{"formula": "SnGaFe6", "sg": "P-6m2", "case": "no spin", "xc": "DFT-PBEsol", "mean atomic volume [Å3/atom]": 11.6}
{"formula": "Sr2CsAsCl2", "sg": "P-6m2", "xc": "DFT-PBEsol", "mean atomic volume [Å3/atom]": 33.2}
{"formula": "Li4Er4Co7Ni3", "sg": "R-3m", "xc": "DFT-PBE", "mean atomic volume [Å3/atom]": 14.3}
{"formula": "Ni3Cu3Sn2", "sg": "Amm2", "case": "-1.5% biaxial strain in the (001) plane", "xc": "DFT-PBE", "mean atomic volume [Å3/atom]": 13.6}
{"formula": "Ge4S2SeTe", "sg": "I-4m2", "case": "at 4 GPa", "xc": "MACE-MPA-0 (machine-learned potential)", "mean atomic volume [Å3/atom]": 21.4}
{"formula": "Sn8AuPd", "sg": "C222", "case": "-1.6% biaxial strain in the (010) plane", "xc": "DFT-PBEsol", "mean atomic volume [Å3/atom]": 23.8}
{"formula": "Ru4NbTaTi2", "sg": "P4/mmm", "case": "+2% uniaxial strain along [110]", "xc": "DFT-PBE", "mean atomic volume [Å3/atom]": 15.4}
{"formula": "Ni2CoSi6", "sg": "I4/mmm", "case": "-1% uniaxial strain along [100]", "xc": "PET-OMAD-S (machine-learned potential)", "mean atomic volume [Å3/atom]": 12.7}